First-principles data

Crystal & Space group & System & Functional & Remark & Result \\
\hline
bare W(110) versus amorphous SiO2 with 4.1 OH per nm² & - & initial uptake of tris(tert-butoxy)(hydroxy)silane with no inhibitor, precursor at 10 Pa & transition-state theory on optB88-vdW//r2SCAN+rVV10 (no better than guessing on published processes) & r2SCAN+rVV10 missed its lab check on sticking probabilities; first steps on ideal surfaces, not a film's selectivity; one patch of a glass that a learned potential made; the slab has a lower form; this approach missed its lab check on selectivity & log10[uptake rate on W(110) / uptake rate on SiO$_2$] at 150 °C 0.0 \\
rutile TiO$_2$ with 2 Ti replaced by In and 1 by W in a supercell of 8 formula units & - & stress-free orthorhombic cell (Imm2), most stable ordering examined, axes of the rutile prototype with a ≤ b & PBEsol & the same calculation in PBEsol on the r2SCAN+rVV10 structure missed its lab check & aa component of the electronic dielectric tensor 5.81; high-frequency dielectric constant along b 5.81; c-axis electronic dielectric constant 6.55 \\
SiOCH model surface of methylated a-SiO$_2$ (2.8 Si-CH$_3$/nm², 1.4 OH/nm²) & - & RuO4 adsorbed on a full inhibitor layer of acetic acid (bound by AcOH + OH* → C2H3O2* + H2O; 0.7 per nm²), 1.45 nm² supercell & optB88-vdW//r2SCAN+rVV10 & not checked against measurements; one patch of a glass that a learned potential made; the slab may have a lower form & adsorption energy of the intact molecule, negative when bound -0.70 eV \\
α-Al2O3 & R-3c & La on Al's site, charge +2, spin 1, about C1 symmetry, nucleus: La with 10 O at 2.13 to 3.02 Å, part of the defect, 4.14 Å from the atom with the most spin & DD-PBE0 on HSE06 geometries & - & N↑ − N↓ in the atom's Voronoi cell 0.044 electrons \\
rhombohedral perovskite AlLaO$_3$ & - & N$_\text{O}$ defect, ground-state configuration in each charge state & r2SCAN & rough, as the host's stress is far from linear; not checked against measurements & defect relaxation volume for q = 0 2.4 Å³ \\
2H-MoS2 (P63/mmc) with Re on 12.5% of the Mo sites (2.3×10²¹ cm⁻³) & - & bulk layered crystal, periodic array of neutral dopants, at the undoped r2SCAN+rVV10 lattice, no spin-orbit coupling & LAK on r2SCAN+rVV10 geometries & the same calculation in HSE06 missed its lab check & calculated dopant-induced band-gap change ΔE$_g$ between host-derived band edges -0.015 eV \\
the gas-phase reaction GaH2F → GaHF + H & - & - & a collision-limit estimate on CCSD(T)//PBE0-D3(BJ) & not checked against measurements & upper bound on log10(k∞/s⁻¹) at 200 °C -20.1; upper bound on log10(k∞/s⁻¹) at 300 °C -13.6; upper bound on log10(k∞/s⁻¹) at 400 °C -9.1 \\
CsCl-type CdSc & - & after r2SCAN structural relaxation & HSE06 + Boltzmann transport with a constant mean free path & the same calculation in r2SCAN missed its lab check & ordinary R$_H$ at 295 K (low-field limit, negative if electron-like) 1.46 ×10⁻¹⁰ m³/C \\
gas-phase reaction AlH2(NH2) → AlH + NH3 & - & - & ωB97M(2)//PBE0-D3(BJ) & not checked against measurements; the program warned about an electronic state & single-step enthalpy barrier at 298 K 306.4 kJ/mol \\
otherwise H-covered Al0.25Ga0.75N(0001) & - & reaction NH3(g) + CH3* → NH2* + CH4(g) (exchange with a surface group; the molecule's H atom bonds to the surface group's C atom, and the rest of the molecule stays on the surface) at a surface Ga atom, H on three top atoms in four, a neighbouring Ga bears H, 1.04 nm² cell & transition-state theory on RPBE//r2SCAN+rVV10 & not checked against measurements; one random arrangement of the alloy & log10 of the reaction rate per free site in s⁻¹ from the gas at 1 Torr and 700 °C 0.3; log10 of the reaction rate per free site in s⁻¹ from the gas at 1 Torr and 900 °C 0.6; log10 of the reaction rate per free site in s⁻¹ from the gas at 1 Torr and 1100 °C 0.9; log10 of the rate constant in s⁻¹ from the adsorbed state at 700 °C 5.7; log10 of the rate constant in s⁻¹ from the adsorbed state at 900 °C 7.0; log10 of the rate constant in s⁻¹ from the adsorbed state at 1100 °C 7.9 \\
amorphous In-Zn oxide (In:Zn = 1:3) & - & O atom (bonded to 1 In and 3 Zn; to 1 In and 4 Zn without the defect; 2.85 Å from the defect) at an O vacancy holding one H (charge -1; as H on metal; the missing O was bonded to 1 In and 3 Zn; nearest metals Zn at 1.9 Å, Zn at 2.0 Å, Zn at 2.1 Å, In at 2.1 Å and Zn at 3.0 Å) & HSE06 on r2SCAN geometries & such values missed their lab check; a learned potential made the glass; it may ionize in a larger cell; metals trap two of the electrons, and in HSE06 such forms are almost never as stable as charge +1 & nuclear quadrupole coupling constant C_Q of ¹⁷O 2.80 MHz \\
amorphous InGaZnO$_4$ (a-InGaZnO$_4$) & - & O atom (bonded to 2 Ga and 1 Zn; 3.68 Å from the defect) at an O vacancy (charge 0; the missing O was bonded to 2 In, 1 Ga and 1 Zn; nearest metals In at 1.8 Å, Zn at 1.9 Å, Ga at 2.2 Å, In at 2.7 Å and Zn at 3.2 Å) & r2SCAN & not checked against measurements; a learned potential made the glass; with the core hole its sign may differ & initial-state contribution to the O 1s binding energy shift from the average over O atoms in the defect-free film 0.24 eV; O 1s binding energy shift in the initial-state approximation, relative to the same atom without the defect -0.35 eV \\
bare RuAl(110) surface & - & surface Al atom (bonded to 6 Ru and 4 Al; level with the surface's top heavy atom; one of 8 alike) & RPBE ΔSCF on r2SCAN+rVV10 geometries & its lab check passed, but had no case like this & ΔE$_B$(Al 2p3/2) relative to the substrate line 0.11 eV \\
bare AlN(10$\bar{1}$0) surface & - & surface Al atom (bonded to 3 N, and to C of the adsorbate; 0.2 Å above the adsorbate-free surface's top heavy atom) beside reacted SiMe3(NMe2) (split into C4H12NSi (on Al and N) and CH3 (on Al)), surface coverage 1.08 nm⁻² & PBEsol ΔSCF on r2SCAN+rVV10 geometries & its lab check passed, but had no case like this; its calibration, in a metal, may not carry over; other products may be lower & Al 2p3/2 BE (vs. E$_{vac}$ of the adsorbate-free surface, one-point calibration to experiment) 77.90 eV \\
SiH$_2$Cl$_2$ on Ni-terminated δ-Ni$_2$Si(100), indexed with b < a < c & - & - & detailed balance with unit sticking on rev-vdW-DF2 & this method missed its lab check on binding energies & log10 of the thermal desorption rate constant k$_{des}$ in s⁻¹ at 200 °C -2.7; log10 of the thermal desorption rate constant k$_{des}$ in s⁻¹ at 300 °C 0.7; log10 of the thermal desorption rate constant k$_{des}$ in s⁻¹ at 400 °C 3.0 \\
pristine Co(0001) & - & tricarbonyl(trimethylenemethane)ruthenium adsorbed, 0.84 nm² supercell & transition-state theory on optB88-vdW//r2SCAN+rVV10 & not checked against measurements; the adsorbed molecule has a nearly broken bond & activation energy of non-dissociative desorption at 250 °C (Arrhenius) 2.58 eV; common logarithm of k$_{des}$ in s⁻¹ for the molecularly adsorbed species leaving intact at 150 °C -12.2; common logarithm of k$_{des}$ in s⁻¹ for the molecularly adsorbed species leaving intact at 250 °C -6.3; common logarithm of k$_{des}$ in s⁻¹ for the molecularly adsorbed species leaving intact at 350 °C -2.3; common logarithm of k$_{des}$ in s⁻¹ for the molecularly adsorbed species leaving intact at 450 °C 0.5 \\
Al$_2$PtLi & Fm$\bar{3}$m & after r2SCAN structural relaxation & r2SCAN + spin-orbit coupling + Boltzmann transport with a constant mean free path & the same calculation in r2SCAN missed its lab check & Hall carrier density at 295 K from the absolute value of the average Hall coefficient 2.48 ×10²² cm⁻³; Hall mobility at 295 K divided by the mean free path in nm 2.15 cm² V⁻¹ s⁻¹ \\
gas-phase dissociation SiMeBr3 → SiMeBr2 + Br & - & - & CCSD(T)//ωB97X-D3(BJ) & not checked against measurements & D_0 3.94 eV \\
Nb$_2$N & P$\bar{3}$1m & Al$_\text{Nb}$ defect & r2SCAN & not checked against measurements & solution energy of Al relative to bulk Al and bulk Nb 1.31 eV \\
bare TiN(100) surface & - & reaction Mo(MeCp)(CO)2(NO) → Mo(MeCp)(CO)(NO)* + CO* (Mo(MeCp)(CO)2(NO) = dicarbonyl(methylcyclopentadienyl)(nitrosyl)molybdenum), 1.16 nm² supercell & r2SCAN+rVV10 & - & lower bound on the saddle-point imaginary frequency 104 cm^-1 \\
reaction H$_2$* + Cl* → HCl* + H* on Si-terminated tetragonal WSi$_2$(112) & - & - & rev-vdW-DF2 & - & H–H distance at the transition state (breaking bond) 1.01 angstrom; d$_{TS}$(H-Cl), forming bond 1.60 angstrom; abs(ν$_{imag}$) at the TS, rigid slab 608 cm^-1; net adsorbate charge at the transition state from Bader analysis -0.62 e; zero-point vibrational energy correction to the forward reaction barrier 0.00 eV \\
gas-phase reaction NH3 + Si(OCH3)(OSiH3)3 → Si(OH)(OSiH3)3 + CH3NH2 & - & second reactant: a molecular model of a methoxy group; surface modeled: silica & ωB97M-V//ωB97X-D3(BJ) & not checked against measurements & reaction enthalpy ΔH$_r$ (298 K) -8.5 kJ/mol; Gibbs free energy of the products relative to the reactants at 100 °C and 1 bar -14.5 kJ/mol; Gibbs free energy of the products relative to the reactants at 200 °C and 1 bar -16.7 kJ/mol; Gibbs free energy of the products relative to the reactants at 300 °C and 1 bar -19.1 kJ/mol; Gibbs free energy of the products relative to the reactants at 400 °C and 1 bar -21.5 kJ/mol \\
CHCCHCO adsorbed on the Ru(10$\bar{1}$1) surface & - & - & detailed balance with unit sticking on RPBE//rev-vdW-DF2 & the same calculation in rev-vdW-DF2 missed its lab check on binding energies & log10 of the thermal desorption rate constant k$_{des}$ in s⁻¹ at 200 °C -17.5; log10 of the thermal desorption rate constant k$_{des}$ in s⁻¹ at 300 °C -10.9; log10 of the thermal desorption rate constant k$_{des}$ in s⁻¹ at 400 °C -6.3 \\
AlCl₃I* → AlCl₂I* + Cl* on the Al-terminated θ-CuAl₂(001) surface & - & - & rev-vdW-DF2 & this method puts whole depositions too far uphill & reaction energy at infinite separation of the adsorbed species -0.13 eV \\